First-principles data

- Cu₂O [Fd3̄m]: rigid-ion Morse (force field) energy relative to the Pn-3m structure 49.77 meV/atom